Calculated properties

At the transition-state theory on r²SCAN-D4//PBE0-D3(BJ) level, the gas-phase reaction Mo(Me-amd)3 + H2 → MoH(Me-amd)2 + HMe-amd (Me-amd: N,N'-dimethylacetamidinato) (remark: not checked against measurements; oxidative addition wasn't searched) shows a common logarithm of the pseudo-unimolecular rate constant in s⁻¹ at 200 °C with the co-reactant at 100 Pa of -13.0, a common logarithm of the pseudo-unimolecular rate constant in s⁻¹ at 300 °C with the co-reactant at 100 Pa of -10.2 and a common logarithm of the pseudo-unimolecular rate constant in s⁻¹ at 400 °C with the co-reactant at 100 Pa of -8.2.

According to RPBE-D3//r²SCAN+rVV10, Cl$_{2}$ adsorbed on the β-Si$_{3}$N$_{4}$(0001) surface bearing 6.0 F and 6.0 NH groups per nm² (molecular adsorption, coverage 0.67 nm⁻²) (remark: not checked against measurements) has an adsorbate binding energy E$_{b}$ (more negative = stronger binding) of -0.27 eV.

According to CCSD(T)//ωB97X-D3(BJ), the gas-phase ion-pair formation e⁻ + nPrNH2 → CH3CH2CHNH2⁺ + H⁻ + e⁻ (parent molecule: propylamine) (remark: not checked against measurements) has a 0 K thermochemical limit for the reaction of 8.73 eV.

According to r²SCAN+rVV10, a Cl atom (bonded to Mo, and to Mo of the surface; one of 2 alike) of intact adsorbed MoCl5 on clean (110) surface of molybdenum (adsorbed at an areal density of 0.89/nm²) (remark: may be in another magnetic state; at best metastable, as a reacted form is lower) has a length of the Cl–Mo bond of 2.48 angstrom, a length of the Cl-Mo bond to the substrate of 2.41 angstrom and a height along the surface normal, measured from the adsorbate-free slab's topmost heavy atom of 2.5 angstrom.

According to LAK on r²SCAN geometries, an O atom (bonded to 1 In, 1 Ga and 1 Zn; 3.36 Å from the defect) at interstitial H (charge +1; as a hydroxyl; nearest metals Ga at 2.4 Å, Ga at 2.5 Å, Ga at 2.5 Å, Ga at 2.6 Å and Zn at 2.8 Å) in amorphous InGaZnO$_{4}$ with a low mass density of 5.24 g cm⁻³ (remark: such values missed their lab check; a learned potential made the glass; the sign means little, as η is near 1) has a C_Q (e²qQ/h) of ¹⁷O of -3.70 MHz.

According to PBEsol ΔSCF on r²SCAN+rVV10 geometries, an N atom (bonded to 2 C and Zr, and to Si of the surface; one of 2 alike) of intact adsorbed Zr(NMe2)4 on bare Si(100), with buckled dimers (p(2×2)) (coverage 0.85 per nm²) (remark: not checked against measurements) has a change in N 1s binding energy from that of N bonded to 2 C and Zr in tetrakis(dimethylamino)zirconium vapour of 1.27 eV.

According to HSE06 on r²SCAN geometries, an O atom (bonded to 2 In and 1 Ga; 3.55 Å from the defect) at an O vacancy (charge +2; the missing O was bonded to 1 In and 2 Ga; nearest metals Ga at 1.9 Å, In at 2.5 Å, Ga at 2.7 Å, In at 3.4 Å and Ga at 3.5 Å) in a-In-Ga-O (cation ratio In:Ga = 1:1) (remark: such values missed their lab check; a learned potential made the glass; includes a lasting rearrangement of the glass) has a C_Q (e²qQ/h) of ¹⁷O of 5.55 MHz.

At the scalar-relativistic r²SCAN level, an isolated P⁰–Re⁰ atom pair (spin-polarized (unrestricted), lowest state found) shows a ⟨S²⟩ at 1.2 Å of 2.01, a ⟨S²⟩ at 1.3 Å of 2.01, a ⟨S²⟩ at 1.4 Å of 1.00, a ⟨S²⟩ at 1.5 Å of 1.00, a ⟨S²⟩ at 1.6 Å of 1.00 and a ⟨S²⟩ at 1.8 Å of 1.00.

At the HSE06 ΔSCF on r²SCAN+rVV10 geometries level, a surface O atom (bonded to Al, and to Ta of the adsorbate; 0.5 Å above the adsorbate-free surface's top heavy atom) beside intact adsorbed TaCl5 on amorphous Al$_{2}$O$_{3}$ with a surface fluorine density of 7.2 nm⁻² (adsorbed at an areal density of 0.90/nm²) (remark: its lab check passed, but had no case like this; one small patch, and a learned potential made the glass; the surface is metastable, as it has a lower form; a bond of the surface opens) shows an O 1s core-electron binding energy (CEBE) from the adsorbate-free substrate's vacuum level on a scale anchored to one measured line of 537.39 eV and an O 1s binding energy shift relative to the substrate peak of -0.33 eV.

At the HSE06-D3//r²SCAN+rVV10 level, atomic F adsorbed on a free monolayer of WS2 (coverage 0.72 per nm²) (remark: not checked against measurements) shows an adsorbate binding energy E$_{b}$ (more negative = stronger binding) of -1.05 eV and an adsorption energy with respect to 1/2 F$_{2}$(g) of -0.28 eV.

At the r²SCAN+rVV10 level, wurtzite AlN with 2.08% Mg on the cation sublattice and 2.08% O on the anion sublattice (zero stress, one Al$_{47}$MgN$_{47}$O special quasirandom structure (SQS)) shows an effective CN of Al of 4.0, an average bond length of Al of 1.888 angstrom, an effective CN of Mg of 4.0, an average bond length of Mg of 2.020 angstrom, an effective CN of N of 4.0 and an average bond length of N of 1.889 angstrom.

At the r²SCAN on HSE06 geometries level, a Co atom occupying a Hf lattice site in monoclinic hafnium(IV) oxide [No. 14] (charge +1, spin 1, about C1 symmetry, nucleus: O with 1 Co at 1.86 Å and 2 Hf at 2.08 to 2.09 Å, 1.86 Å from the atom with the most spin) (remark: a lower, rearranged state exists; the ground state is unsure) shows an oxygen-17 quadrupole coupling constant (QCC) of -6.82 MHz and a site spin magnetisation (Voronoi-cell integration) of -0.008 electrons.

According to r²SCAN+rVV10, isolated Rh atom on defective free-standing ML 1H-MoTe$_{2}$ (one V_Te, upper Te sublayer) (at its adsorption site for approach from above, sheet supercell of 62 atoms) has an energy of the highest occupied state referenced to the atom-side vacuum level of -4.88 eV and an E$_{LUMO}$ − E$_{vac}$ (atom side) of -4.38 eV.

At the rev-vdW-DF2 level, SiH$_{2}$Cl(ads) → SiHCl(ads) + H(ads) on HfSi(210) (Si termination, b < c < a setting) (remark: not checked against measurements) shows a reaction energy relative to isolated adsorbed species, without coadsorbate interactions of 0.04 eV.

According to ωB97M-V//PBE0-D3(BJ), the gas-phase reaction [MoOF4]2 → 2 MoOF4 (remark: not checked against measurements) has an enthalpy change of dissociation at 298 K of 57.0 kJ/mol, a Gibbs free energy change of the reaction at 298 K and 1 bar of 7 kJ/mol, a Gibbs free energy change of the reaction at 500 K and 1 bar of -29 kJ/mol and a Gibbs free energy change of the reaction at 700 K and 1 bar of -64 kJ/mol.

According to DFT-PBEsol, an SnS-type monolayer of GeS in its polar form (doped by two symmetric gates, carriers at 300 K, atoms held fixed) (remark: not checked against measurements; rough if the carriers fill a light pocket) has an E$_{F}$ − E$_{V}$ at p = 10×10¹³ cm⁻² of -411 meV, an E$_{F}$ − E$_{V}$ at p = 3×10¹³ cm⁻² of -142 meV, an E$_{F}$ − E$_{V}$ at p = 1×10¹³ cm⁻² of -48 meV, a μ − E$_{CBM}$ at an areal electron density of 1×10¹³ cm⁻² of 76 meV and a μ − E$_{CBM}$ at an areal electron density of 3×10¹³ cm⁻² of 132 meV.

At the DFT-r2SCAN level, an interstitial O atom in ZB indium monophosphide (in the q = 0 charge state) shows a net Bader charge of one phosphorus atom located 4.3 Å from the centre of the defect of -0.82 e, a net Bader charge of one indium atom located 4.4 Å from the centre of the defect of 0.83 e, a net Bader charge of one phosphorus atom located 4.4 Å from the centre of the defect of -0.82 e, a net Bader charge of one phosphorus atom located 5.1 Å from the centre of the defect of -0.82 e and a net Bader charge of one indium atom located 5.4 Å from the centre of the defect of 0.82 e.

According to transition-state theory with Eckart tunneling on PBE0-D3(BJ)//ωB97X-D3(BJ), the gas-phase silylation Pt(MeCp)(CH3)3 + SiH4 → Pt(SiH3)(CH3)3 + MeCpH (MeCpH: 1-methylcyclopentadiene) (remark: not checked against measurements) has a log10 k at 100 °C (high-pressure limit, k in cm³ molecule⁻¹ s⁻¹) of -30.9, a log10 k at 200 °C (high-pressure limit, k in cm³ molecule⁻¹ s⁻¹) of -27.4, a log10 k at 300 °C (high-pressure limit, k in cm³ molecule⁻¹ s⁻¹) of -25.0 and a log10 k at 400 °C (high-pressure limit, k in cm³ molecule⁻¹ s⁻¹) of -23.3.

According to B2GP-PLYP-D3(BJ)//ωB97X-D3(BJ), the gas-phase dissociation Nb(O)H → NbO + H (remark: not checked against measurements) has a 0 K bond dissociation energy of 2.66 eV.

According to r²SCAN+rVV10, the band of the Si-Si stretch of SiH3 bonded to Si (mixed with the motion of the slab's own bonds; 2 modes per cell) at the reacting site after the step Si2H6(g) → SiH3* + SiH3* (at the two atoms of one dimer (bare Si and bare Si)) on otherwise H-saturated 2×1 Si$_{0.25}$Ge$_{0.75}$(001) surface (A$_{cell}$ = 2.5 nm²) (remark: not checked against measurements; this method's intensities are noisy on Si and Ge, and weak ones by twofold or more; the product may have lower forms) has an IR band intensity per simulation cell (electric field along the surface normal) of 0.0 km/mol.

According to ωB97M-V//ωB97X-D3(BJ), the gas-phase dissociation AlCl2(NH3)⁻ (in loosely held pieces) → AlCl(NH3) + Cl⁻ (remark: not checked against measurements) has a ΔE$_{diss}$(0 K) of 1.51 eV.

At the LAK + Boltzmann transport with a constant mean free path level, Mg$_{2}$Ni$_{3}$P [No. 166] (r2SCAN-relaxed structure) (remark: not checked against measurements) shows a relative resistivity change in a transverse magnetic field (orbital effect, averaged over three axes, B times mean free path of 100 T nm) of 1.3 %, a relative resistivity change in a transverse magnetic field (orbital effect, averaged over three axes, B times mean free path of 1000 T nm) of 40 %, an orbital Δρ$_{∥}$/ρ$_{0}$ averaged over three axes at Bℓ = 100 T·nm of 0.91 % and an orbital Δρ$_{∥}$/ρ$_{0}$ averaged over three axes at Bℓ = 1000 T·nm of 24 %.

According to r²SCAN+rVV10, Zr(NMe2)4 adsorbed on fluorinated β-Ga2O3(010), with 2.9 terminal F and 8.7 bridging F per nm² (molecular adsorption, coverage 0.73 nm⁻²) (remark: the surface is metastable, as it has a lower form; a bond of the surface opens) has an energy cost of deforming the surface to its adsorbed geometry of 2.21 eV, an adsorbate distortion energy of 1.70 eV, an adsorbate-surface interaction energy E$_{int}$ at the adsorbed geometry of -8.03 eV and a non-local van der Waals contribution to the adsorption energy of -0.97 eV.

At the DFT-r2SCAN level, interstitial Al in amorphous SnO$_{2}$ (+3 charge state, average over supercells) (remark: a learned potential made the glass) shows a Bader atomic charge of Al at the TS of the hop of 2.56 e, a saddle-point net spin moment for migration of 0 μ_B, a d$_{NN}$(Al) at the migration transition state of 1.74 angstrom and a transition-state strain energy of the glass matrix for migration of 6.20 eV.